LAK + Boltzmann transport with a constant mean free path gives NiPdAs (space group P-62m) (r2SCAN structure) (remark: not checked against measurements) a transverse orbital magnetoresistance Δρ/ρ at Bλ = 100 T nm (averaged over three axes) of 1.9 %, a transverse orbital magnetoresistance Δρ/ρ at Bλ = 1000 T nm (averaged over three axes) of 45 %, a relative resistivity change from orbital motion in a longitudinal magnetic field, averaged over three axes at Bℓ = 100 T nm of 0.88 % and a relative resistivity change from orbital motion in a longitudinal magnetic field, averaged over three axes at Bℓ = 1000 T nm of 17 %.
HSE06 on r2SCAN+rVV10 geometries gives wurtzite GaN alloyed with Sc at 20.8% of the cation sites (fully relaxed, one Ga<sub>38</sub>Sc<sub>10</sub>N<sub>48</sub> SQS, uniform switching through the layered hexagonal (P6_3/mmc) structure) (remark: not checked against measurements) a switching barrier E<sub>b</sub> of 310.9 meV per formula unit.
rev-vdW-DF2 gives the reaction AlFI* → AlI* + F* on Al-terminated Al3Ti(110) (remark: this method puts whole depositions too far uphill) an energy of reaction with all species adsorbed separately of 0.48 eV.
hybrid DFT (HSE06) gives the B<sub>Al</sub> defect in aluminum nitride AlN (charge +1, spin 1/2, about Cs symmetry, nucleus: N with 3 Al at 1.88 to 1.90 Å, with the most spin) an integrated p spin density inside the atomic PAW sphere of 0.511 electrons.
PBE0-D3(BJ)//ωB97X-D3(BJ) gives the reactant complex of the gas-phase reaction Hf(CH3O)3Cp + SiH(NH2)3 → HfH(CH3O)3 + Si(NH2)3(cyclo[CHCHCHCHCH]) (singlet; second reactant: a molecular model of a hydride on nitride; surface modeled: silicon nitride) (remark: not checked against measurements) an enthalpy at 298 K with respect to the infinitely separated reactants of -36.6 kJ/mol.
LAK on r2SCAN geometries gives an O atom (bonded to 2 Ga and 1 Zn; to 1 Ga and 2 Zn without the defect; 3.70 Å from the defect) at interstitial H (charge +1; as a hydroxyl; nearest metals Ga at 2.3 Å, Zn at 2.4 Å, Zn at 2.6 Å, In at 2.8 Å and In at 2.8 Å) in amorphous-phase InGaZnO<sub>4</sub> (remark: such values missed their lab check; a learned potential made the glass; includes a lasting rearrangement of the glass; the sign means little, as η is near 1) a ¹⁷O C_Q of 4.24 MHz.
hybrid DFT (HSE06) predicts that Na on Zn's site next to interstitial H in wurtzite ZnO (space group P63mc) (in its lowest form at each charge) (remark: not checked against measurements) has a hydrostatic strain-induced shift in formation energy for charge state q = 0 at ΔV/V = -1.5% of 127 meV, a hydrostatic strain-induced shift in formation energy for charge state q = 0 at ΔV/V = +1.5% of -129 meV, a ΔE<sub>form</sub> (-2% biaxial strain, (001) plane, q = 0) of 157 meV, a ΔE<sub>form</sub> (+2% biaxial strain, (001) plane, q = 0) of -198 meV, a ΔE<sub>form</sub> (-1% strain, uniaxial stress ∥ [100], q = 0, most stable orientation) of 19 meV and a ΔE<sub>form</sub> (+1% strain, uniaxial stress ∥ [100], q = 0, most stable orientation) of -35 meV.
DFT-PBEsol gives Pd<sub>i</sub> migration in low quartz (SiO<sub>2</sub>) (path: the lowest for long-range travel along one line, charge 0) (remark: not checked against measurements) a migration energy of 0.11 eV.
optB88-vdW//r2SCAN+rVV10 predicts that the reaction [CH3O]* + Ru(tmm)(CO)3 → [CH3O]Ru(tmm)(CO)2* + CO (Ru(tmm)(CO)3 = tricarbonyl(trimethylenemethane)ruthenium) at a full inhibitor layer of trimethoxy(propyl)silane (bound by Si(nPr)(OMe)3 → SiC5H13O2* + CH3O*; 1.3 per nm²) on clean C54-TiSi<sub>2</sub>(001) (in-plane cell area 1.57 nm²) (remark: not checked against measurements; other bonds change too; the by-product is still bonded; the slab has a lower form) has a ΔE (separated reactants → intermediate with by-product still attached) of 0.14 eV.
B2GP-PLYP-D3(BJ)//ωB97X-D3(BJ) predicts that the gas-phase dissociative ionization e⁻ + GeH3(SiMe3) → GeH2(SiMe3) + H⁺ + 2 e⁻ (remark: not checked against measurements) has a thermochemical threshold E<sub>th</sub>(0 K) of 16.95 eV.
PBEsol on HSE06 geometries predicts that v<sub>N</sub>–Si<sub>N</sub> in β-Si<sub>3</sub>N<sub>4</sub> (space group P6<sub>3</sub>/m) (charge +1, spin 1/2, on the N site with 3 Si at a mean 1.73 Å and the N site with 3 Si at a mean 1.74 Å, about C1 symmetry, nucleus: Si with 4 N at 1.72 to 1.74 Å, 5.93 Å from the atom with the most spin) (remark: the isotropic part lacks core polarization) has an isotropic hyperfine interaction with the ²⁹Si nucleus of -23.0 MHz and a ²⁹Si dipolar hyperfine coupling T (A∥ = a<sub>iso</sub> + 2T) of -1.88 MHz.
r2SCAN+rVV10 gives Pca2_1 Hf<sub>0.5</sub>Zr<sub>0.5</sub>O<sub>2</sub>:Ge with 3.12% Ge on the cation sublattice and 3.12% uncompensated O vacancies on the O sublattice (zero external stress, random alloy modelled by one Zr<sub>16</sub>Hf<sub>15</sub>GeO<sub>62</sub> SQS) an effective coordination number of O of 3.4 and a mean bond distance of O to its bonded neighbours of 2.130 Å.
scalar-relativistic r2SCAN predicts that a free pair of neutral phosphorus and molybdenum atoms (for the lowest-energy unrestricted determinant found) has a net number of unpaired spins at a separation of 0.2 Å of 3, a net number of unpaired spins at a separation of 0.25 Å of 3, a net number of unpaired spins at a separation of 0.3 Å of 3, a net number of unpaired spins at a separation of 0.35 Å of 3, a net number of unpaired spins at a separation of 0.4 Å of 1 and a net number of unpaired spins at a separation of 0.45 Å of 1.
DFT (r2SCAN) gives (La, Nb):ZrO<sub>2</sub>, antipolar orthorhombic Pbca, La/(all cations) = 6.25%, Nb/(all cations) = 6.25% (zero external stress, random alloy modelled by one Zr<sub>28</sub>La<sub>2</sub>Nb<sub>2</sub>O<sub>64</sub> SQS) (remark: not checked against measurements) a shortest pseudocubic lattice parameter of 5.081 Å, an intermediate pseudocubic lattice parameter of 5.130 Å and a longest cell edge in the pseudocubic setting of 5.286 Å.
rev-vdW-DF2//r2SCAN+rVV10 gives MoOF4 adsorbed on a full inhibitor layer of acetic acid (bound by AcOH + OH* → C2H3O2* + H2O; 5.4 per nm²), less one molecule per cell, on amorphous Al<sub>2</sub>O<sub>3</sub> surface bearing 7.2 OH groups per nm² (in-plane cell area 1.11 nm²) (remark: not checked against measurements; a better pose may have been missed; includes a rearrangement of the surface; one patch of a glass that a learned potential made; the reference layer relaxed to a lower form; the slab has a lower form) a molecular E<sub>ads</sub>, negative for exothermic adsorption of -0.86 eV.
HSE06 on r2SCAN+rVV10 geometries predicts that AlN with 33.3% cation-site Sc doping in the layered-hexagonal (h-BN-type) phase, layers held planar (on a wurtzite-phase (0001) template at +3% epitaxial strain, single quasirandom Al<sub>32</sub>Sc<sub>16</sub>N<sub>48</sub> supercell) (remark: not checked against measurements) has a highest occupied level with respect to that of the wurtzite film, using the anions for alignment of 0.83 eV and a lowest unoccupied level with respect to that of the wurtzite film, using the anions for alignment of -0.32 eV.
r2SCAN ΔSCF on HSE06 geometries gives an O atom (bonded to 2 Si at 1.64 to 1.65 Å with an angle of 127°; 6.1 Å into the amorphous SiO2 from the interface) in a stack of nitrided SiO2 on Si0.75Ge0.25(110) strained to Si (remark: atoms' shifts narrowly missed their lab check; one small model of the interface) an O 1s core-electron binding energy shift (ΔCEBE), with the a-SiO<sub>2</sub> interior average set to zero of 0.04 eV.
r2SCAN+rVV10//rev-vdW-DF2 predicts that rhombohedral scandium chloride ScCl (space group R-3m) (remark: not checked against measurements; open d shells are described poorly without a U; counts from a magnetic state of an element, which rev-vdW-DF2 finds nonmagnetic) has a ΔE<sub>f</sub> of -1.7 eV atom⁻¹.
harmonic transition-state theory on optB88-vdW//rev-vdW-DF2 predicts that the reaction NH3* + F* → NH2* + HF* on Ru(0001) precovered with 5.9 N per nm² (slab cell with a surface area of 1.02 nm²) (remark: the same calculation in rev-vdW-DF2 missed its lab check on clean surfaces' barriers) has a log10 of the forward rate constant in site⁻¹ s⁻¹ at 200 °C and unit coverages of -0.1, a log10 of the forward rate constant in site⁻¹ s⁻¹ at 300 °C and unit coverages of 2.2, a log10 of the forward rate constant in site⁻¹ s⁻¹ at 400 °C and unit coverages of 3.8 and a log10 of the backward rate constant in site⁻¹ s⁻¹ at 300 °C and unit coverages of 8.5.
r2SCAN+rVV10 predicts that tetragonal P42/nmc ZrO<sub>2</sub> containing 6.25 La atoms per 100 cation sites and 1.56 compensating vacancies per 100 O sites (dopants successively filling adjacent cation sheets normal to the polar phase's [010] direction) (Zr<sub>30</sub>La<sub>2</sub>O<sub>63</sub> cell at its equilibrium lattice parameters) has a mean Bader net atomic charge on lanthanum of 2.15 e, a mean Bader net atomic charge on zirconium of 2.69 e and a mean Bader net atomic charge on oxygen of -1.35 e.
PBE0-D3(BJ)//ωB97X-D3(BJ) predicts that the gas-phase dissociative ionization e⁻ + TeO2Br2 → TeO2Br + Br⁺ + 2 e⁻ (remark: not checked against measurements) has a thermochemical threshold E<sub>th</sub>(0 K) of 13.44 eV.
PW6B95-D3(BJ)//ωB97X-D3(BJ) gives the gas-phase ligand exchange SiH3N(CH3)2 + Al(CH3)2Cl → SiH2ClN(CH3)2 + AlH(CH3)2 (remark: not checked against measurements) a ΔH<sub>rxn</sub> at 298 K of 59.0 kJ/mol.
ωB97M-V without VV10//ωB97X-D3(BJ) gives gaseous As(vinyl) (name: vinylarsenic) an electric dipole moment of 0.90 D.
hybrid DFT (HSE06) gives Pca2_1 HfO<sub>2</sub>:Sn with 3.12% Sn on the cation sublattice and 1.56% uncompensated O vacancies on the O sublattice (zero external stress, random alloy modelled by one Hf<sub>31</sub>SnO<sub>63</sub> SQS) (remark: not checked against measurements) a lattice parameter a of 5.257 Å, a b lattice parameter of 5.028 Å and a lattice parameter c of 5.072 Å.